DFT results

Formula, Space group, Theory, DOS within ~0.4 eV of E_F [states/eV per atom]
Au7Ag2In2, C2/m, LDA, 0.291